First-principles data

HfO2 (space group Pca21), F on O's site next to Sc on Hf's site, charge -1, spin 1/2, on the O site with 3 Hf at a mean 2.10 Å, about C1 symmetry, nucleus: Hf with 7 O at 2.06 to 2.25 Å, 3.44 Å from the atom with the most spin by DD-PBE0 on HSE06 geometries (remark: hardly checked against measurements for such a metal; this charge is never the stable one; the electron may be partly the host's own; the orbital term is left out, and may be large; the isotropic part lacks core polarization) => isotropic hyperfine coupling constant of ¹⁷⁷Hf -9.06 MHz, ¹⁷⁷Hf anisotropic hyperfine parameter b (A∥ = a + 2b) 1.93 MHz
bare Si(111), with adatoms and rest atoms (2×2), Cl atom (bonded to Hf; Cl-Hf 2.37 Å; one of 2 alike) of intact adsorbed HfCl4, coverage 0.65 per nm² by HSE06 ΔSCF on r2SCAN+rVV10 geometries (remark: its lab check passed, but had no case like this; the real surface's full reconstruction is left out; partly dissociated, with a bond stretched by over 18%; at best metastable, as a reacted form is lower) => BE(Cl 2p3/2) relative to E_vac of the surface prior to adsorption (single-line experimental calibration) 203.49 eV
(10-10) surface of ruthenium carrying 9.8 F per nm² on the terrace, etch step *RuO2 + *F → RuO2F(g) (the Ru is an adatom, and takes F from the terrace), 0.92 nm² surface cell by r2SCAN+rVV10 (remark: r2SCAN+rVV10's magnetism here may be an artefact) => q_TS(F) of the reacting atom (Bader) -0.63 e
amorphous In-Ga-Zn oxide (In:Ga:Zn = 3:1:1), O atom (neighbours Ga at 1.87 Å (which has 5 O), Zn at 1.91 Å (4 O), In at 2.07 Å (6 O); 2.4 Å from the defect) at an O vacancy holding one H (charge +1; as H on metal; the missing O was bonded to 1 In and 2 Ga; nearest metals Ga at 1.9 Å, Ga at 2.2 Å, In at 2.8 Å, In at 3.4 Å and In at 3.5 Å) by LAK on r2SCAN geometries (remark: such values missed their lab check; a learned potential made the glass; the sign means little, as η is near 1) => ¹⁷O quadrupolar coupling constant C_Q 3.51 MHz, asymmetry parameter η of the electric field gradient tensor 0.92
(101) surface of α-cristobalite SiO2 with 4.9 Q³ silanols/nm², band of the torsion of OH bonded to Si (one mode per cell) at the reacting site before the step Hf-O-H* + SiMe3(NMe2) → Hf-O-SiMe3* + HNMe2 (earlier: HfCl4 binds at O-H and loses Cl as HCl, then H2O replaces the grafted group's Cl with OH, releasing HCl (three times)), cell area 1.6 nm² by rev-vdW-DF2 (remark: such values missed their lab check in r2SCAN+rVV10) => vibrational frequency in the harmonic approximation 799 cm-1
baddeleyite (ZrO2), F_O-Mg_Zr associate, charge 0, spin 1/2, on the O site with 3 Zr at a mean 2.09 Å, about C1 symmetry, nucleus: O with 3 Zr at 2.03 to 2.18 Å, 2.91 Å from the atom with the most spin by DD-PBE0 on HSE06 geometries (remark: this charge is never the stable one) => isotropic part of the ¹⁷O hyperfine tensor -3.97 MHz, anisotropic ¹⁷O hyperfine coupling constant b (A∥ = a + 2b) -5.05 MHz, ¹⁷O C_Q -0.93 MHz, atomic spin population (Voronoi partitioning) 0.028 electrons
amorphous Si3N4 with 4.3 NH2 and 4.3 NH per nm², etch step (*N)3Si(NH2) + HF(g) → (*N)3SiF + NH3(g) (HF replacing NH2, with a neighbouring group of the surface as the proton's relay), at the Si that starts bonded to N at 1.72, N at 1.75, N at 1.77 and N at 1.77 Å, whose 1.72 Å bond breaks, 1.16 nm² cell by rev-vdW-DF2//r2SCAN+rVV10 (remark: not checked against measurements; one patch of a glass that a learned potential made; one site of one small amorphous model; the surface is metastable, as it has a lower form) => reactant adsorption energy (negative if bound) -0.97 eV
amorphous In-Ga oxide (In:Ga = 1:1), Ga atom (neighbours O at 1.81, 1.89 and 1.91 Å; H at 1.61 Å; nearest metal In at 2.97 Å; 1.61 Å from the defect) at an O vacancy holding one H (charge -1; as H on metal; the missing O was bonded to 3 In and 1 Ga; nearest metals Ga at 1.9 Å, In at 2.4 Å, In at 2.6 Å, In at 2.7 Å and In at 3.1 Å) by LAK on r2SCAN geometries (remark: such values missed their lab check; a learned potential made the glass; it may ionize in a larger cell; metals trap two of the electrons, and in HSE06 such forms are almost never as stable as charge +1; includes a lasting rearrangement of the glass) => ⁷¹Ga quadrupolar coupling constant C_Q 31.0 MHz, asymmetry parameter η of the electric field gradient tensor 0.73
substitutional Ta on an Hf site near the amorphous HfO2/amorphous SiO2 interface, interface 2, depth 0.1 Å into a-HfO2, 7 oxygen neighbors by HSE06 (remark: one site in one model; the glass itself may hold the carrier; includes a wider rearrangement of the stack; not converged with the cell's size; this method missed its lab check; includes rebonding) => ΔQ (-1/-3) 33.7 amu^½ Å
initially bare rutile GeO2(110), after adsorbing 3.7 HF per nm², 1.07 nm² cell by r2SCAN+rVV10 (remark: sensitive to the slab's thickness) => mean net atomic charge (Bader) before modification, surface O that gains 1 added H neighbours -1.23 e, average Bader charge on surface O atoms with 1 added H, after surface modification -1.24 e, pre-modification average O–Ge back-bond distance (bonds that remain unbroken) at surface O sites that bind 1 added H 1.787 Å, mean bond distance from surface O carrying 1 added H to its back-bonded Ge neighbors, intact bonds, after modification 1.925 Å
2×1-reconstructed Si0.5Ge0.5(100) with one H on each dimer atom, modified by H-to-Cl replacement at 4.9 per nm², recoil ejection of GeCl from the surface, single-trajectory result for a 7.038 eV outward normal recoil of the whole GeCl group, 2 Ge-Ge and 1 Ge-Si bonds to the surface, Ge 2.06 Å below the highest atom, 1.22 nm² cell at 0 K by r2SCAN molecular dynamics => restoring force on GeCl at 176.79 fs 0.74 eV/Å, restoring force on GeCl at 227.39 fs 0.28 eV/Å
galena (PbS), Zr_Pb by HSE06 => nearest-neighbour Zr–S distance, charge state +2 2.59 Å, Zr displacement from the ideal lattice site, charge state +2 0.00 Å
fcc-Ir Σ3 (112)/[1-10] STGB, 32-site bicrystal supercell, smallest width 2.7 Å, 13 Å between boundaries, stretched along the boundary normal at 0 K with lateral dimensions fixed, 450 eV energy cutoff by PBEsol (remark: not checked against measurements; usually a few % past an instability) => highest normal stress reached in ideal tensile deformation 39.2 GPa
bare β-Ga2O3(010), reaction Ga(dmae)* + Hdmae(g) → Ga(dmae)2* + H* (on O) (dmae = 2-dimethylaminoethoxide) at a top Ga atom (originally bonded to 3 O), 1.37 nm² cell by RPBE//r2SCAN+rVV10 (remark: not checked against measurements; the surface is metastable, as it has a lower form) => reaction energy of ligand uptake -0.92 eV
amorphous In-Ga-Zn-O (In:Ga:Zn = 1:4:1), O atom (bonded to 3 Ga at 1.84 to 1.89 Å), melt-quench model no. 3, without defects by LAK on r2SCAN geometries (remark: such values missed their lab check; a learned potential made the glass) => ¹⁷O quadrupolar coupling constant C_Q 5.35 MHz
amorphous gallium-zinc oxide (5:1 Ga:Zn), O atom (neighbours Ga at 1.87 Å (which has 5 O), Ga at 1.89 Å (6 O), Ga at 1.99 Å (4 O); 3.58 Å from the defect) at interstitial H (charge -1; as H on metal; nearest metals Ga at 1.6 Å, Zn at 2.0 Å, Ga at 3.1 Å, Zn at 3.1 Å and Zn at 3.2 Å) by LAK on r2SCAN geometries (remark: such values missed their lab check; a learned potential made the glass; usually not the lowest form at this charge; includes a lasting rearrangement of the glass) => ¹⁷O quadrupolar coupling constant C_Q 3.85 MHz, asymmetry parameter η of the electric field gradient tensor 0.57
Ge (space group Fd-3m, no. 227), W dopant on the Ge lattice site at the Shockley partial with 90° between its line and Burgers vector, Burgers vector 1/6⟨112⟩, line along ⟨110⟩, glide plane (111), core structure: glide set, with the double-period reconstruction, one defect per 16.1 Å of line by HSE06 on r2SCAN geometries (remark: the same calculation in r2SCAN missed its lab check in Si; an electronic state is unsure) => E_b to the dislocation (E_b > 0 attractive), E_F at midgap, q_core = -1, q_bulk = 0 1.01 eV, dislocation binding energy of the defect with charge 0, positive if attractive 0.75 eV
NiAl (space group Pm-3m, no. 221), large monolayer-high island on the (110) surface, unreconstructed surface, 2D Wulff shape from step edges parallel to [1-10], [1-11] and [001], T = 0 K by r2SCAN+rVV10 on rescaled PBEsol geometries (remark: this method missed its lab check) => relative contribution of step edges parallel to [1-11] to the island perimeter 8 %
amorphous indium-zinc oxide (1:3 In:Zn), Zn atom (bonded to 4 O; 3.41 Å from the defect) at interstitial H (charge +1; as a hydroxyl; nearest metals Zn at 2.3 Å, Zn at 2.4 Å, Zn at 2.5 Å, Zn at 2.8 Å and In at 3.3 Å) by HSE06 on r2SCAN geometries (remark: such values missed their lab check; a learned potential made the glass; includes a lasting rearrangement of the glass) => ⁶⁷Zn quadrupole coupling C_Q (eQV_zz/h) 20.6 MHz
Al (space group Fm-3m), interstitial F next to a vacancy of Al by LAK + defect scattering theory => specific residual resistivity (dilute limit) 3.82 μΩ cm per at.%
TiCl4* → TiCl3* + Cl* on Si-terminated C54-TiSi2(111) with 17.6 H/nm² preadsorbed, surface cell area 1.36 nm² by harmonic transition-state theory on r2SCAN+rVV10//rev-vdW-DF2 (remark: the same calculation in rev-vdW-DF2 missed its lab check on clean surfaces' barriers; the surface itself rearranges; the layer has a lower arrangement that the search missed; the barrier may be too high, as the path starts above the reactants' lowest state; the search may have missed a lower arrangement of the layer; may include a further rebuilding of the surface; may be too fast, as any rise to the separated fragments isn't counted) => 200 °C forward rate constant, log10(k/s⁻¹) 4.5, 300 °C forward rate constant, log10(k/s⁻¹) 5.9, 400 °C forward rate constant, log10(k/s⁻¹) 6.8
CoCp(CO)2 adsorbed on GaN(0001), with OH on three in four of the top Ga atoms and H2O on the rest, molecular adsorption, coverage 0.95 nm⁻² by r2SCAN+rVV10 (remark: not checked against measurements; the slab has an unscreened polarization field; the surface is metastable, as it has a lower form) => energy of adsorption, negative when adsorption is favorable -0.65 eV
ZnTe (space group F-43m, no. 216), [110] tensile deformation with full transverse and shear relaxation by r2SCAN => elastic strain energy per atom under a tensile strain of 1% 0.7 meV per atom, elastic strain energy per atom under a tensile strain of 2.5% 3.8 meV per atom, elastic strain energy per atom under a tensile strain of 5% 14.0 meV per atom, elastic strain energy per atom under a tensile strain of 7.5% 29.6 meV per atom, elastic strain energy per atom under a tensile strain of 10% 49.6 meV per atom, elastic strain energy per atom under a tensile strain of 12.5% 73.1 meV per atom
an O vacancy near the interface of amorphous Al2O3 on monolayer WSe2, 2.1 Å into the amorphous Al2O3 from interface 1, at a site bonded to 3 Al by HISS (remark: one site in one model; shallow levels aren't counted; a lower structure may be missing) => energetically favored charge state across the whole bandgap of monolayer (ML) WSe2 2 e